Calculations on InAl2PAs2 (Cm, monoclinic) with SevenNet-0+D3(BJ) (machine-learned potential) yield a volume per atom of 23.5 Å³ per atom.